Calculated properties

[SCAN] SnSiGe₂ in No. 1, neutral silicon-on-germanium antisite defect (site 6 of 8), 32-atom cell, μ_i = μ_i(pure element) (remark: doubtful: it includes the strain energy of another functional's geometry): E_f = 0.1 eV
[mBEEF] CuYP in No. 194, neutral yttrium self-interstitial, 24-atom cell, μ_i = μ_i(pure element) (remark: doubtful: it includes the strain energy of another functional's geometry): E_f = 5.0 eV
[r²SCAN+D3(BJ)+SOC] ZnCdMg₄Se₆ in No. 10, neutral interstitial copper atom, 48-atom cell, μ_i = μ_i(pure element) (remark: doubtful: it includes the strain energy of another functional's geometry): E_f = 1.0 eV
[r2SCAN] CrZnSF5 in P1, neutral F vacancy (site 8 of 10), 32-atom cell, from the pure elements (remark: doubtful: a label or description may not fit the structure that was computed): E_f = 2.6 eV
[PBEsol] Ti₂Hf₃S₄Se₆, neutral sulfur vacancy (site 2 of 4) in a sheet, 30-atom cell, μ_i = μ_i(pure element): E_f = 2.8 eV
[r2SCAN] YInI6, neutral I vacancy in a sheet, 32-atom cell, from the pure elements: E_f = 2.0 eV
[r2SCAN] NiCrMg₆O₈ in No. 123, neutral nickel-on-magnesium antisite defect (site 2 of 3), 32-atom cell, μ_i = μ_i(pure element): E_f = 3.6 eV
[HSE06] Sb₃Se₄, neutral selenium vacancy (6-fold site) in a sheet, supercell of 28 atoms, under antimony-rich conditions (remark: doubtful: it includes the strain energy of another functional's geometry): E_f = -1.4 eV
[vdW-DF-C09] AlSr₃O₄H in No. 140, neutral aluminum vacancy, 36-atom cell, μ_i = μ_i(pure element) (remark: doubtful: it includes the strain energy of another functional's geometry): E_f = 11.6 eV
[r2SCAN] NbTlBa₂O₆ in No. 148, neutral niobium vacancy, 40-atom cell, μ_i = μ_i(pure element): E_f = 17.7 eV
[rev-vdW-DF2] WNb₄Se₁₀ in No. 8, neutral niobium vacancy (site 4 of 4), 45-atom cell, μ_i = μ_i(pure element) (remark: doubtful: it includes the strain energy of another functional's geometry): E_f = 4.4 eV
[HSE06] La₄AsTe₇ in No. 115, neutral tellurium self-interstitial, 24-atom cell, μ_i = μ_i(pure element) (remark: doubtful: it includes the strain energy of another functional's geometry): E_f = 3.5 eV
[N12] ZnPd₄Ti₂Mg in No. 166, neutral zinc vacancy, 32-atom cell, μ_i = μ_i(pure element) (remark: doubtful: it includes the strain energy of another functional's geometry): E_f = 2.2 eV
[r²SCAN+rVV10] PdSe₆Cl₂ in No. 14, neutral chlorine-on-palladium antisite defect, 36-atom cell, μ_i = μ_i(pure element): E_f = 2.0 eV
[PBEsol] Sr5InGa5 in P-6m2, neutral Sr interstitial, 33-atom cell, from the pure elements: E_f = 2.5 eV
[SevenNet-l3i5 (machine-learned potential)] SiGe₅N₈ in No. 6, neutral germanium vacancy (site 3 of 5), 28-atom cell, μ_i = μ_i(pure element): E_f = 9.0 eV
[r²SCAN+rVV10] TiYLaO₅ in No. 1, neutral titanium vacancy, 32-atom cell, μ_i = μ_i(pure element): E_f = 16.0 eV
[PBEsol] Mo₅W₁₁ in No. 6, neutral molybdenum vacancy (site 3 of 4), supercell of 32 atoms, under tungsten-rich conditions: E_f = 3.4 eV
[HSE06] AlGaBAs₃ in No. 44, neutral aluminum-on-gallium antisite defect, 54-atom cell, μ_i = μ_i(pure element) (remark: doubtful: it includes the strain energy of another functional's geometry): E_f = -0.3 eV
[PET-OMat-S (machine-learned potential)] PtTaTe₅ in No. 63, neutral interstitial hydrogen atom, 42-atom cell, μ_i = μ_i(pure element) (remark: doubtful: it includes the strain energy of another functional's geometry): E_f = 0.8 eV
[optPBE-vdW] AlW₄Nb₅ in No. 123, neutral aluminum-on-tungsten antisite defect (14-fold site), 40-atom cell, μ_i = μ_i(pure element) (remark: doubtful: it includes the strain energy of another functional's geometry): E_f = 0.1 eV
[optB88-vdW] NbZrGe₂Sb₂ in No. 99, neutral zirconium vacancy, 24-atom cell, μ_i = μ_i(pure element) (remark: doubtful: it includes the strain energy of another functional's geometry): E_f = 3.2 eV
[r2SCAN] Al₃InAu₂ in No. 115, neutral gold-on-indium antisite defect, 24-atom cell, μ_i = μ_i(pure element): E_f = 0.4 eV
[SOGGA] Al₂AgTi in No. 119, neutral interstitial nitrogen atom, 36-atom cell, μ_i = μ_i(pure element) (remark: doubtful: it includes the strain energy of another functional's geometry): E_f = -1.8 eV
[PBEsol] ZnLa₂Si in No. 11, neutral interstitial carbon atom, 32-atom cell, μ_i = μ_i(pure element): E_f = 0.7 eV
[r2SCAN] Al₃Cu₄ in No. 148, neutral aluminum-on-copper antisite defect (next to 6 Al and 8 Cu), supercell of 28 atoms, under copper-rich conditions: E_f = 1.2 eV
[MS0] Hg₂AgI₅ in No. 1, neutral mercury-on-iodine antisite defect (site 4 of 5), 32-atom cell, μ_i = μ_i(pure element) (remark: doubtful: it includes the strain energy of another functional's geometry): E_f = 1.2 eV
[HSE06] Rh₇Sc₃P₄ in No. 12, neutral rhodium vacancy (site 2 of 4), 28-atom cell, μ_i = μ_i(pure element) (remark: doubtful: it includes the strain energy of another functional's geometry): E_f = 2.3 eV
[PBEsol] Bi₈Ag₃Ca₄ in No. 115, neutral silver vacancy (site 3 of 3), 30-atom cell, μ_i = μ_i(pure element): E_f = 0.4 eV
[PBEsol] Sn₂Ta in No. 140, neutral tantalum-on-tin antisite defect, supercell of 24 atoms, under tin-rich conditions: E_f = 1.5 eV
[PBEsol] Zn₂Au₁₀Sr in No. 2, neutral zinc self-interstitial, 26-atom cell, μ_i = μ_i(pure element): E_f = 0.8 eV
[HSE06+D3(BJ)] Sn₂TaS₄Se₂ in No. 12, neutral selenium self-interstitial, 27-atom cell, μ_i = μ_i(pure element) (remark: doubtful: it includes the strain energy of another functional's geometry): E_f = 1.1 eV